Calculated properties

compound; space group; functional; remark; result
trigonal Cs3BiU2Se9; P-3m1; r²SCAN+rVV10; -; "computed min. direct gap 0.41 eV; bandgap calculated with spin–orbit coupling (SOC) 0.00 eV"
rhombohedral Ag3TeS3I; R3m; HSE06; -; "computed min. direct gap 1.93 eV; bandgap calculated with spin–orbit coupling (SOC) 1.77 eV; computed direct gap Eg,dir with spin-orbit coupling included 1.77 eV"
triclinic C20H15ClN2O; P-1; r²SCAN+rVV10; -; computed min. direct gap 1.83 eV
MgGaAlO4; P4122; HSE06; -; "computed min. direct gap 5.60 eV; bandgap calculated with spin–orbit coupling (SOC) 5.60 eV"
orthorhombic AgZrTiS4; Imm2; HSE06; -; computed min. direct gap 0.87 eV
triclinic C14H28N2O6; P-1; r²SCAN+rVV10; -; computed min. direct gap 5.52 eV
orthorhombic NdOsO4; Pna21; HSE06; 4f levels left out; computed min. direct gap 2.11 eV
Ca3Si2As4; P21/c; r2SCAN; -; computed min. direct gap 1.12 eV
Cs5SbS4Br2; Amm2; HSE06; -; "computed min. direct gap 3.59 eV; bandgap calculated with spin–orbit coupling (SOC) 3.58 eV; computed direct gap Eg,dir with spin-orbit coupling included 3.59 eV"
rhombohedral NaErO2; R-3m; r2SCAN; 4f levels left out; computed min. direct gap 5.01 eV
monoclinic Li3TbBi2S6; C2/m; HSE06; 4f levels left out; computed min. direct gap 2.90 eV
KHg2RuCl8; P-1; r²SCAN+rVV10; -; "computed min. direct gap 0.87 eV; bandgap calculated with spin–orbit coupling (SOC) 0.84 eV"